Calculations on AlInNSb (P2_1/m, #11) with DFT-PBEsol yield a bulk modulus of 53 GPa.
With DFT-PBEsol, we obtain for CoNi2Sb8 (P-1, #2) a bulk modulus of 89 GPa.